First-principles data

HgRu₂O₆ [#162] by DFT (r2SCAN) -> mean Bader basin volume (Hg) 17.9 Å³, mean Bader basin volume (Ru) 10.0 Å³, mean Bader basin volume (O) 12.3 Å³
Nb₃Mo₂Rh [#123] by DFT (r2SCAN) -> mean Bader basin volume (Nb) 14.6 Å³, mean Bader basin volume (Mo) 17.9 Å³, mean Bader basin volume (Rh) 19.3 Å³
C8H16Mn3N6O16 [P-1] by r2SCAN+U+rVV10 -> mean Bader basin volume (Mn) 10.8 Å³, mean Bader basin volume (C) 5.9 Å³, mean Bader basin volume (O) 17.2 Å³, mean Bader basin volume (N) 13.8 Å³, mean Bader basin volume (H) 1.7 Å³
Na₂CoCl₄ (sodium tetrachlorocobaltate) [#62] by r2SCAN+U -> mean Bader basin volume (Na) 9.4 Å³, mean Bader basin volume (Co) 13.1 Å³, mean Bader basin volume (Cl) 35.5 Å³
NiHfTeO₆ [#163] by r2SCAN+U -> mean Bader basin volume (Ni) 9.9 Å³, mean Bader basin volume (Hf) 10.0 Å³, mean Bader basin volume (Te) 8.4 Å³, mean Bader basin volume (O) 12.8 Å³
V7Ga [I4/mmm] by DFT (r2SCAN) -> mean Bader basin volume (V) 13.1 Å³, mean Bader basin volume (Ga) 17.8 Å³
Y₂Pd₂Pt₄B [#139] by DFT (r2SCAN) -> mean Bader basin volume (Y) 13.0 Å³, mean Bader basin volume (Pd) 17.2 Å³, mean Bader basin volume (Pt) 20.0 Å³, mean Bader basin volume (B) 5.9 Å³
La2Au2Bi [P4/mbm] by r2SCAN+rVV10 -> mean Bader basin volume (La) 22.6 Å³, mean Bader basin volume (Au) 27.8 Å³, mean Bader basin volume (Bi) 34.7 Å³
Mg₃Fe₂O₅ [#2] by r2SCAN+U -> mean Bader basin volume (Mg) 4.5 Å³, mean Bader basin volume (Fe) 9.1 Å³, mean Bader basin volume (O) 13.0 Å³
Ir₃ZnB₂ [#51] by DFT (r2SCAN) -> mean Bader basin volume (Ir) 16.0 Å³, mean Bader basin volume (Zn) 10.8 Å³, mean Bader basin volume (B) 6.1 Å³
Sr₇CaCo₄Fe₄O₂₄ [#160] by r2SCAN+U -> mean Bader basin volume (Sr) 14.9 Å³, mean Bader basin volume (Ca) 11.8 Å³, mean Bader basin volume (Co) 6.8 Å³, mean Bader basin volume (Fe) 6.6 Å³, mean Bader basin volume (O) 11.6 Å³
Ba₂PaSb₃ [#12] by r2SCAN+rVV10 -> mean Bader basin volume (Ba) 30.0 Å³, mean Bader basin volume (Pa) 24.7 Å³, mean Bader basin volume (Sb) 47.4 Å³
C₂₀H₁₆Cd₂N₁₀O₁₆ [#2] by r2SCAN+rVV10 -> mean Bader basin volume (Cd) 14.7 Å³, mean Bader basin volume (C) 8.5 Å³, mean Bader basin volume (O) 15.4 Å³, mean Bader basin volume (N) 10.5 Å³, mean Bader basin volume (H) 4.3 Å³
MgIr₂Ga [#123] by DFT (r2SCAN) -> mean Bader basin volume (Mg) 4.5 Å³, mean Bader basin volume (Ir) 20.6 Å³, mean Bader basin volume (Ga) 10.4 Å³
KLaP₂S₆ [#14] by DFT (r2SCAN) -> mean Bader basin volume (K) 21.6 Å³, mean Bader basin volume (La) 21.1 Å³, mean Bader basin volume (P) 10.7 Å³, mean Bader basin volume (S) 30.6 Å³
BaMgSbF₇ [#14] by DFT (r2SCAN) -> mean Bader basin volume (Ba) 24.8 Å³, mean Bader basin volume (Mg) 4.6 Å³, mean Bader basin volume (Sb) 16.7 Å³, mean Bader basin volume (F) 15.1 Å³
Ta₃WS₈ [#44] by r2SCAN+rVV10 -> mean Bader basin volume (Ta) 12.4 Å³, mean Bader basin volume (W) 13.5 Å³, mean Bader basin volume (S) 22.3 Å³
RbCuI2Cl6 [P-1] by r2SCAN+rVV10 -> mean Bader basin volume (Rb) 28.3 Å³, mean Bader basin volume (Cu) 10.9 Å³, mean Bader basin volume (I) 39.6 Å³, mean Bader basin volume (Cl) 30.8 Å³
K₃Co₂Br₈ [#166] by r2SCAN+U+rVV10 -> mean Bader basin volume (K) 23.2 Å³, mean Bader basin volume (Co) 13.2 Å³, mean Bader basin volume (Br) 40.0 Å³
CsAu₂UI₈ [#12] by r2SCAN+rVV10 -> mean Bader basin volume (Cs) 41.7 Å³, mean Bader basin volume (Au) 29.8 Å³, mean Bader basin volume (U) 20.3 Å³, mean Bader basin volume (I) 46.6 Å³
Hf₃Pt₄ [#148] by DFT (r2SCAN) -> mean Bader basin volume (Hf) 12.4 Å³, mean Bader basin volume (Pt) 21.8 Å³
Ra3CdTa2O9 [P-3m1] by DFT (r2SCAN) -> mean Bader basin volume (Ra) 24.8 Å³, mean Bader basin volume (Cd) 13.5 Å³, mean Bader basin volume (Ta) 9.1 Å³, mean Bader basin volume (O) 13.3 Å³
VRh₆Pt [#123] by DFT (r2SCAN) -> mean Bader basin volume (V) 9.1 Å³, mean Bader basin volume (Rh) 14.2 Å³, mean Bader basin volume (Pt) 15.8 Å³
Mo3Co2N [P4132] by DFT (r2SCAN) -> mean Bader basin volume (Mo) 13.4 Å³, mean Bader basin volume (Co) 12.3 Å³, mean Bader basin volume (N) 8.3 Å³
VNi6Rh2 [C2/m] by DFT (r2SCAN) -> mean Bader basin volume (V) 8.9 Å³, mean Bader basin volume (Ni) 10.9 Å³, mean Bader basin volume (Rh) 14.9 Å³
Ca₂IrGa₃ [#166] by DFT (r2SCAN) -> mean Bader basin volume (Ca) 13.3 Å³, mean Bader basin volume (Ir) 26.4 Å³, mean Bader basin volume (Ga) 19.8 Å³
Sc₄Ni₂ZnGa [#166] by DFT (r2SCAN) -> mean Bader basin volume (Sc) 11.4 Å³, mean Bader basin volume (Ni) 22.5 Å³, mean Bader basin volume (Zn) 21.9 Å³, mean Bader basin volume (Ga) 23.9 Å³
Ba2SrOsO6 [I4/m] by DFT (r2SCAN) -> mean Bader basin volume (Ba) 23.8 Å³, mean Bader basin volume (Sr) 15.2 Å³, mean Bader basin volume (Os) 9.9 Å³, mean Bader basin volume (O) 14.0 Å³
SnBiP₂ [#166] by DFT (r2SCAN) -> mean Bader basin volume (Sn) 19.9 Å³, mean Bader basin volume (Bi) 24.0 Å³, mean Bader basin volume (P) 23.9 Å³
RbK₂TlI₄ [#10] by r2SCAN+rVV10 -> mean Bader basin volume (Rb) 29.7 Å³, mean Bader basin volume (K) 23.0 Å³, mean Bader basin volume (Tl) 35.1 Å³, mean Bader basin volume (I) 60.3 Å³
Zn₂Sn [#63] by DFT (r2SCAN) -> mean Bader basin volume (Zn) 15.9 Å³, mean Bader basin volume (Sn) 24.2 Å³
Fe₂Co₂Ni₂GaAl [#115] by DFT (r2SCAN) -> mean Bader basin volume (Fe) 10.9 Å³, mean Bader basin volume (Co) 13.4 Å³, mean Bader basin volume (Ni) 13.6 Å³, mean Bader basin volume (Ga) 12.0 Å³, mean Bader basin volume (Al) 5.9 Å³